First-principles data

ordered Zr0.5Ti0.5H2 (space group C2/m), Hf substitutional on Zr (Hf(Zr)), 1 in 4; vdW-DF-C09; density of states N(E) averaged over approximately EF ± 0.4 eV: 0.327 states/eV per atom
VNbIr2O8 (space group Pmmm), Cl substitutional on O (Cl(O)) (next to 1 Ir and 2 Nb), 1 in 16; AM05; density of states N(E) averaged over approximately EF ± 0.4 eV: 0.449 states/eV per atom; spin polarization ratio near the Fermi energy: 25.37 %; total spin magnetic moment of the cell: 1.236 Bohr magnetons; largest single-site spin moment (m_max): 0.813 Bohr magnetons
Ag4BC3 (space group P-6m2); DFT-r2SCAN; density of states N(E) averaged over approximately EF ± 0.4 eV: 0.251 states/eV per atom
SnTiS3Te (space group P3m1), As substitutional on Te (As(Te)), 1 in 4; DFT (LDA); density of states N(E) averaged over approximately EF ± 0.4 eV: 0.239 states/eV per atom
Sn3CuAu2 (space group R-3c), In substitutional on Au (In(Au)), 25% In; DFT-PBEsol; density of states N(E) averaged over approximately EF ± 0.4 eV: 0.387 states/eV per atom
RhIr3 (space group I4/mmm), neutral Rh monovacancy (V(Rh)), 32-atom cell; DFT-PBE; density of states N(E) averaged over approximately EF ± 0.4 eV: 1.023 states/eV per atom
PdPtTe2S2 (space group Pm), neutral S antisite on the Te site (S(Te)) (9-fold site), 24-atom cell; revTPSS; density of states N(E) averaged over approximately EF ± 0.4 eV: 0.329 states/eV per atom
ordered Ti0.5Zr0.5N (space group R-3m); DFT-PBE; density of states N(E) averaged over approximately EF ± 0.4 eV: 0.413 states/eV per atom